Simulation summary

silica (SiO<sub>2</sub>) in #1 by r2SCAN => energy difference ΔE with respect to the C2 phase 0.00 meV/atom